First-principles data

Calculations on the (010) surface of ScAl5N6 in C2/m (13.2 Å film) with LAK (remark: doubtful: it includes the strain energy of another functional's geometry) yield a surface energy of 3.62 J/m².

Calculations on the (010) surface of CdZn2SSe2 in Cm (8.1 Å film) with GGA-PBE yield a surface energy of 0.29 J/m².

With PET-MAD-S 1.6 (machine-learned potential), we obtain for the (100) surface of CuTiGe in Cmcm (3.8 Å film) a surface energy of 1.77 J/m².

Calculations on a (0001) slab of beta-Sn3N4 (6.9 Å film) with PET-OMat-S (machine-learned potential) yield a surface energy of 1.28 J/m².

Calculations on a (001) slab of Ti3O5 in Cmcm (9.7 Å film) with SevenNet-0 (machine-learned potential) yield a surface energy of 0.95 J/m².

With SevenNet-0 (machine-learned potential), we obtain for a (001) slab of Co in Fd-3m (5.9 Å film) a surface energy of 2.29 J/m². When Co (phase not stated) is measured, the mean surface energy is 1.95 J/m² (at melting point).

Calculations on a (100) slab of CsCNS in Pnma (12.3 Å film) with GGA-PBE yield a surface energy of 0.09 J/m².

With GGA-PBE, we obtain for a (11-20) slab of ordered Mg0.5Cd0.5Se in R-3m (7.9 Å film) (remark: doubtful: it includes the strain energy of another functional's geometry) a surface energy of 0.47 J/m².

With CHGNet 0.3.0 (machine-learned potential), we obtain for a (11-20) slab of LaYO3 in P3m1 (5.7 Å film) a surface energy of 0.97 J/m².

With GGA-PBE, we obtain for the (010) surface of Mo2C in Pbcn (12.1 Å film) a surface energy of 2.99 J/m².

Calculations on the (110) surface of wilkmanite (Ni3Se4) in C2/m (10.4 Å film) with GGA-PBE yield a surface energy of 0.36 J/m².

Calculations on the (11-20) surface of delafossite LaCuO2 in R-3m (3.9 Å film) with r²SCAN yield a surface energy of 0.73 J/m².

Calculations on a (100) slab of ordered Ge0.5Si0.5O2 in Pmn21 (4.2 Å film) with GGA-PBEsol yield a surface energy of 2.39 J/m².

Calculations on a (100) slab of Al2Cu in C2/m (20.1 Å film) with PET-MAD-S 1.6 (machine-learned potential) yield a surface energy of 1.06 J/m².

With SevenNet-0 (machine-learned potential), we obtain for a (11-20) slab of hexagonal La2O2S (8.1 Å film) a surface energy of 0.80 J/m².

Calculations on the (010) surface of C54 TiGe2 in Fddd (10.7 Å film) with r2SCAN+rVV10 (remark: doubtful: it includes the strain energy of another functional's geometry) yield a surface energy of 1.59 J/m².